[HSE06 ΔSCF on r²SCAN geometries] monoclinic hafnium oxide in No. 14, pair made of a tin atom occupying a hafnium lattice site and an interstitial lithium atom, charge +1, atom: Sn with 7 O at 2.05 to 2.53 Å and 1 Li at 2.41 Å, part of the defect (remark: such values missed their lab check, which had only other elements): core-level Sn 3d binding-energy shift (relative to Sn on Hf's site at charge 0) = 0.25 eV
[PBEsol ΔSCF on r²SCAN geometries] wurtzite gallium nitride, pair made of an aluminum atom occupying a gallium lattice site and a tin atom occupying a gallium lattice site, charge +1, atom: Sn with 4 N at 2.04 to 2.05 Å, part of the defect (remark: such values missed their lab check, which had only other elements): core-level Sn 3d binding-energy shift (relative to Sn on Ga's site at charge +1) = 0.01 eV